{"compound": "InGaZnO4 (amorphous, 6.9 surface OH per nm²)", "system": "surface O atom (bonded to H and Ga, and to Ti of the adsorbate; 0.9 Å below the adsorbate-free surface's top heavy atom) beside intact adsorbed Ti(NMe2)4, at a coverage of 0.86/nm²", "method": "r2SCAN+rVV10", "remark": "one small patch, and a learned potential made the glass; the surface is metastable, as it has a lower form", "O–H bond length [angstrom]": 0.96, "O–Ga bond length [angstrom]": 1.97, "O(surface)-Ti(adsorbate) bond distance [angstrom]": 2.07}
{"compound": "HfO2 (amorphous, 6.7 surface OH per nm²)", "system": "surface O atom (bonded to H and Hf, and to Mg of the adsorbate; 1.2 Å below the adsorbate-free surface's top heavy atom; one of 2 alike) beside intact adsorbed MgCp2, at a coverage of 0.84/nm²", "method": "r2SCAN+rVV10", "remark": "one small patch, and a learned potential made the glass; partly dissociated, with a bond stretched by over 18%", "O–H bond length [angstrom]": 0.98, "O–Hf bond length [angstrom]": 2.03, "O(surface)-Mg(adsorbate) bond distance [angstrom]": 2.03}
{"compound": "clean (0001) face of Al2O3 in the alpha phase", "system": "surface O atom (bonded to H and 3 Al; 0.1 Å below the adsorbate-free surface's top heavy atom) beside reacted H2S (split into SH (on Al) and H (on O)), at a coverage of 0.73/nm²", "method": "r2SCAN+rVV10", "remark": "other products may be lower", "O–H bond length [angstrom]": 0.97, "smallest bonded O–Al distance [angstrom]": 1.89, "longest O-Al bond distance [angstrom]": 2.06}
{"compound": "silanol-terminated SiO2 (α-cristobalite, (101) face) with 4.9 single ≡Si–OH sites per nm²", "system": "surface O atom (bonded to H, and to Ge of the adsorbate; accepting an H bond from O, donating an H bond to O; 1.4 Å above the adsorbate-free surface's top heavy atom) beside reacted GeF4 (split into F3GeHO (with OH from the slab, with no bond to the surface) and F (on Si)), at a coverage of 0.61/nm²", "method": "r2SCAN+rVV10", "remark": "other products may be lower", "O–H bond length [angstrom]": 0.98, "O(surface)-Ge(adsorbate) bond distance [angstrom]": 1.73, "H···O hydrogen-bond length (as donor) [angstrom]": 1.79, "H-bond distance as acceptor, measured to the H on the donor O [angstrom]": 1.85}
{"compound": "Ir(111)-(2×2) with 0.25 ML of O in fcc sites", "system": "O atom (bonded to H and O, and to Ir of the surface; donating an H bond to O) of intact adsorbed H2O2, at a coverage of 0.98/nm²", "method": "r2SCAN+rVV10", "remark": "at best metastable, as a reacted form is lower", "O–H bond length [angstrom]": 0.98, "interatomic distance between bonded O atoms [angstrom]": 1.46, "O–Ir bond length to the surface [angstrom]": 2.19, "H···O hydrogen-bond length (as donor) [angstrom]": 2.29, "height h above the top non-H atom of the adsorbate-free slab [angstrom]": 1.0}
{"compound": "dimerized Si(100) (2×1) fully covered by OH/H pairs, one per dimer, with the OH groups in line along one side of the row", "system": "surface O atom (bonded to H and Si, and to Al of the adsorbate; donating an H bond to O; level with the adsorbate-free surface's top heavy atom) beside intact adsorbed AlMe2(OiPr), at a coverage of 0.85/nm²", "method": "r2SCAN+rVV10", "O–H bond length [angstrom]": 0.98, "O–Si bond length [angstrom]": 1.73, "O(surface)-Al(adsorbate) bond distance [angstrom]": 1.94, "H···O hydrogen-bond length (as donor) [angstrom]": 2.04}
{"compound": "hydroxylated (111)-oriented MgO slab with 13.1 bridged OH groups per nm²", "system": "surface O atom (bonded to H and 3 Mg, and to Hf of the adsorbate; 0.2 Å above the adsorbate-free surface's top heavy atom; one of 2 alike) beside the adsorbed product of the step O-H* + Hf(NMe2)4 → O-Hf(NMe2)3* + HNMe2, at a coverage of 1.09/nm²", "method": "r2SCAN+rVV10", "remark": "the product may have lower forms", "O–H bond length [angstrom]": 0.96, "smallest bonded O–Mg distance [angstrom]": 2.08, "longest O-Mg bond distance [angstrom]": 2.21, "O(surface)-Hf(adsorbate) bond distance [angstrom]": 2.36}
{"compound": "clean m-ZrO2(-111)", "system": "O atom (in OH; bonded to H, and to Zr of the surface; accepting an H bond from O) of reacted H2O (split into OH (on Zr) and H (on O)), at a coverage of 0.75/nm²", "method": "r2SCAN+rVV10", "remark": "other products may be lower", "O–H bond length [angstrom]": 0.96, "O–Zr bond length to the surface [angstrom]": 2.05, "H-bond distance as acceptor, measured to the H on the donor O [angstrom]": 1.80, "height h above the top non-H atom of the adsorbate-free slab [angstrom]": 0.7}
{"compound": "Mo(110), with half a layer of O in threefold hollows (2×1)", "system": "O atom (bonded to 2 H, and to Mo of the surface) of intact adsorbed H2O, coverage 0.89 per nm²", "method": "r2SCAN+rVV10", "O–H bond length [angstrom]": 0.97, "O–Mo bond length to the surface [angstrom]": 2.32, "height h above the top non-H atom of the adsorbate-free slab [angstrom]": 1.2}
{"compound": "(111)-oriented bixbyite Y2O3 with a bare surface", "system": "surface O atom (bonded to H and 3 Y; 0.2 Å above the adsorbate-free surface's top heavy atom) beside reacted acetic acid (split into C2H3O2 (on Y) and H (on O)), at a coverage of 0.52/nm²", "method": "r2SCAN+rVV10", "remark": "other products may be lower", "O–H bond length [angstrom]": 0.96, "smallest bonded O–Y distance [angstrom]": 2.41, "longest O-Y bond distance [angstrom]": 2.44}
{"compound": "fully oxygen-covered TiN(111), with the O adatoms extending the N sublattice and a third of them carrying H", "system": "surface O atom (bonded to H and 3 Ti; donating an H bond to Br; level with the adsorbate-free surface's top heavy atom) beside reacted HBr (split into Br (with no bond to the surface) and H (on O)), at a coverage of 1.08/nm²", "method": "r2SCAN+rVV10", "remark": "an idealized termination; other products may be lower", "O–H bond length [angstrom]": 1.06, "smallest bonded O–Ti distance [angstrom]": 2.06, "longest O-Ti bond distance [angstrom]": 2.08, "H···Br hydrogen-bond length (as donor) [angstrom]": 1.89}